We ran HSE06 hybrid DFT on CoPdNi<sub>2</sub> intermetallic (space group R3m, rhombohedral) (+2.4% biaxial strain in the (0001) plane) and found that its computed bandgap energy is 0.0 eV.
We ran DFT (PBEsol) on BeCd3Se2Te2 (space group Fmm2) and found that its polycrystalline P-wave velocity is 3.659 km/s, its isotropic aggregate V<sub>S</sub> is 1.839 km/s and its elastic Debye temperature θ<sub>D</sub> is 203.3 K.
When TiTa<sub>2</sub>W<sub>3</sub> intermetallic (space group P4/mmm, tetragonal) is calculated with optB86b-vdW, the formation energy per atom is 0.0 eV per atom.
We ran PET-OMAD-S (machine-learned potential) on Pt<sub>3</sub>Au<sub>2</sub> intermetallic (space group P-3m1, trigonal) and found that its cell volume per atom is 16 Å^3/atom.
We ran PBEsol on HSE06 bands + SOC on In<sub>2</sub>AlBN<sub>4</sub> (space group I-4, tetragonal) (+2% uniaxial strain along [110]) and found that its directionally averaged electron mobility at 300 K is 567.7 cm²/Vs, its μ<sub>e</sub> along the stress axis at 300 K is 644.0 cm²/Vs, its mean electron mobility transverse to the applied stress at 300 K is 529.5 cm²/Vs, its μ<sub>p</sub> at 300 K (isotropic average) is 43.01 cm²/Vs, its longitudinal hole mobility μ<sub>h</sub> (along the stress, T = 300 K) is 48.26 cm²/Vs and its average μ<sub>h</sub> normal to the stress axis at 300 K is 40.39 cm²/Vs.
When Ba<sub>2</sub>PdAuP<sub>2</sub> (barium palladium gold phosphide) (space group P-6m2, hexagonal) is calculated with rev-vdW-DF2, the elastic stiffness c44 is 32.57 GPa, the Poisson's ratio (Voigt–Reuss–Hill average) is 0.272, the polycrystalline P-wave velocity is 4.033 km/s, the isotropic aggregate V<sub>S</sub> is 2.259 km/s and the elastic Debye temperature θ<sub>D</sub> is 254.7 K.
We ran PET-MAD-S 1.6 (machine-learned potential) on Pb5C4Ge (space group I-4) and found that its G<sub>Hill</sub> is 41.38 GPa, its E<sub>VRH</sub> is 104.0 GPa, its elastic stiffness c11 is 116.5 GPa, its elastic stiffness c12 is 43.03 GPa, its elastic stiffness c13 is 53.61 GPa and its elastic stiffness c33 is 107.8 GPa.
We ran SevenNet-l3i5 (machine-learned potential) on SnGe<sub>3</sub> (tin germanide) (space group R-3m, rhombohedral) (+1% uniaxial strain along [11-20]) and found that its E(ε) − E(0) is 0.410 meV/atom and its applied uniaxial stress (σ > 0 for tension) is 0.518 GPa.
We ran DFT (PBEsol) on GeSi5 (space group P3m1) (at 1.5 GPa) and found that its cell volume per atom is 20 Å^3/atom.
When CaSi<sub>3</sub>Ge (space group Fmm2, orthorhombic) is calculated with r2SCAN meta-GGA (remark: doubtful: it relaxed to a cell whose proportions differ from the given one's by over 8%), the DOS within ~0.2 eV of E<sub>F</sub> is 0.316 states/eV per atom, the intraband plasma frequency ω<sub>p</sub> (isotropic average) is 6.678 eV and the ρ<sub>0λ</sub> averaged over transport directions is 12.79 10⁻¹⁶ Ω m².
We ran MACE-MPA-0 (machine-learned potential) on LaNiRuSi<sub>2</sub> (lanthanum nickel ruthenium silicide) (space group I-4m2, tetragonal) and found that its incompressibility is 116 GPa.
We ran DFT (PBEsol) on Sr<sub>2</sub>IrNiO<sub>6</sub> (strontium iridium nickel oxide) (space group I4/m, tetragonal) and found that its DOS within ~0.2 eV of E<sub>F</sub> is 0.406 states/eV per atom, its spin polarisation near the Fermi level is 21.04 % and its maximum atom-resolved spin moment is 1.671 Bohr magnetons.
We ran PET-MAD-S 1.6 (machine-learned potential) on BaLa<sub>2</sub>Au intermetallic (space group P4mm, tetragonal) and found that its cell volume per atom is 36 Å^3/atom.
We ran WC on SnPb3Se2Te2 (space group Fmm2) and found that its cell volume per atom is 31 Å^3/atom.
When AuAl<sub>4</sub>Si (gold aluminum silicide) (space group P4/mmm, tetragonal) is calculated with DFT (PBEsol), the cell volume per atom is 18 Å^3/atom.
When Ga<sub>2</sub>Al<sub>5</sub>P<sub>4</sub>Bi<sub>3</sub> (space group R3m, rhombohedral) is calculated with PET-MAD-S 1.6 (machine-learned potential), the lowest q = 0 optical phonon frequency ν<sub>opt</sub> (minus sign if imaginary) is 26.88 cm^-1.